Computed values

When N on O's site next to S on O's site in monoclinic HfO2 (P21/c) (charge -1, on the O site with 3 Hf at 2.04 to 2.14 Å and the O site with 4 Hf at 2.14 to 2.25 Å) is calculated with DFT-r2SCAN (remark: such values missed their lab check, which had only other elements; the frozen core may make Hf's shifts 10 to 20% too large), the initial-state Hf 4f binding-energy shift from the perfect crystal (one atom 1.4 Å from the defect's centre) is -0.57 eV, the initial-state Hf 4f binding-energy shift from the perfect crystal (one atom 2.8 Å from the defect's centre) is -0.08 eV, the initial-state Hf 4f binding-energy shift from the perfect crystal (one atom 3.0 Å from the defect's centre) is -0.43 eV, the initial-state Hf 4f binding-energy shift from the perfect crystal (one atom 3.1 Å from the defect's centre) is -0.47 eV, the initial-state Hf 4f binding-energy shift from the perfect crystal (one atom 3.3 Å from the defect's centre) is -0.24 eV and the initial-state Hf 4f binding-energy shift from the perfect crystal (one atom 3.6 Å from the defect's centre) is -0.51 eV.
We ran DFT-r2SCAN on Hf-site Au (AuHf) in ordered Hf0.5Zr0.5O2 (Pc) (polar orthorhombic, layer-by-layer Hf/Zr ordering on (001), defect charge -3) (remark: such values missed their lab check, which had only other elements) and found that its initial-state Hf 4f binding-energy shift from the perfect crystal (one atom 3.8 Å from the defect's centre) is -0.67 eV and its initial-state Zr 3d binding-energy shift from the perfect crystal (one atom 3.9 Å from the defect's centre) is -0.60 eV.